Relaxed structures from a DFT study of CH2CCHC adsorbed on Si-terminated HfSi(210) (axes b < c < a)

They can include metastable forms and reference structures, such as a clean host or a free molecule. Learned potentials proposed many of the starting structures, and made any amorphous part.

A slab (C4H3Hf24Si24), relaxed in rev-vdW-DF2 with the first 20 atoms held:
55
Lattice="11.48 0 0 -4.7718 9.3161 0 0 0 22.5" pbc="T T F"
Si 0.788 1.233 6
Si 4.815 4.577 6
Si -1.598 5.891 6
Si 2.429 9.235 6
Hf 9.566 1.217 6.156
Hf 3.223 2.393 6.156
Hf 7.18 5.875 6.156
Hf 0.837 7.051 6.156
Hf 6.514 2.595 6.669
Hf 0.172 3.771 6.669
Hf 4.129 7.253 6.669
Hf -2.214 8.428 6.669
Si 4.923 0.411 6.825
Si 8.95 3.754 6.825
Si 2.537 5.069 6.825
Si 6.564 8.412 6.825
Si 2.329 3.303 8.543
Si 7.395 4.618 8.543
Si -0.057 7.961 8.543
Si 5.009 9.276 8.543
Hf 4.691 4.624 8.738
Hf 2.299 9.271 8.749
Hf 0.727 1.127 8.757
Hf -1.665 5.777 8.803
Hf 4.034 1.351 9.24
Hf 9.186 2.483 9.236
Hf 1.65 5.996 9.236
Si 6.459 2.528 9.344
Hf 6.801 7.139 9.28
Si -2.309 8.445 9.322
Si 0.073 3.786 9.385
Si 4.072 7.187 9.396
Hf 2.27 3.358 11.176
Hf 7.373 4.529 11.235
Hf -0.127 8.02 11.181
Hf 4.959 9.233 11.157
Si 4.953 3.316 11.286
Si -0.138 2.108 11.35
Si -2.533 6.814 11.36
Si 2.576 7.978 11.356
Hf 1.653 0.169 11.594
Hf 6.75 1.244 11.609
Hf -0.844 4.768 11.748
Hf 4.413 5.899 11.806
Si 9.055 2.462 12.006
Si 4.026 1.224 12.075
Si 1.621 5.857 12.052
Si 6.663 7.469 12.099
C -2.604 5.417 12.785
C 6.498 6.016 13.316
C 7.705 5.285 13.561
C 5.211 5.852 13.968
H 7.706 4.582 14.409
H 4.777 6.763 14.407
H 5.077 4.964 14.599

A slab (C4H3Hf24Si24), relaxed in rev-vdW-DF2 with the first 20 atoms held:
55
Lattice="11.48 0 0 -4.7718 9.3161 0 0 0 22.5" pbc="T T F"
Si 0.788 1.233 6
Si 4.815 4.577 6
Si -1.598 5.891 6
Si 2.429 9.235 6
Hf 9.566 1.217 6.156
Hf 3.223 2.393 6.156
Hf 7.18 5.875 6.156
Hf 0.837 7.051 6.156
Hf 6.514 2.595 6.669
Hf 0.172 3.771 6.669
Hf 4.129 7.253 6.669
Hf -2.214 8.428 6.669
Si 4.923 0.411 6.825
Si 8.95 3.754 6.825
Si 2.537 5.069 6.825
Si 6.564 8.412 6.825
Si 2.329 3.303 8.543
Si 7.395 4.618 8.543
Si -0.057 7.961 8.543
Si 5.009 9.276 8.543
Hf 2.3 9.247 8.745
Hf 0.74 1.1 8.761
Hf 4.692 4.614 8.766
Hf -1.651 5.762 8.754
Hf 9.178 2.472 9.239
Hf 1.634 5.99 9.238
Hf 6.793 7.15 9.238
Hf 4.045 1.315 9.261
Si 6.461 2.512 9.337
Si 0.066 3.751 9.332
Si 4.072 7.164 9.359
Si -2.303 8.403 9.351
Si 4.807 3.315 11.159
Hf 2.161 3.366 11.172
Si 2.603 7.915 11.246
Hf -0.145 7.987 11.221
Hf 4.979 9.172 11.184
Si -0.155 2.058 11.347
Hf 7.348 4.518 11.256
Si -2.535 6.721 11.35
Hf 1.514 0.022 11.61
Hf -0.8 4.721 11.623
Hf 6.686 1.206 11.664
Hf 4.348 5.875 11.655
Si 3.749 1.269 12.086
Si 9.094 2.498 12.057
Si 1.6 5.845 12.075
Si 6.626 7.2 12.051
C 6.096 3.38 12.6
C 5.13 1.234 13.391
C 5.967 2.383 13.606
H 0.052 8.398 13.57
C 0.812 9.209 13.565
H 1.672 8.962 14.202
H 6.665 2.383 14.456
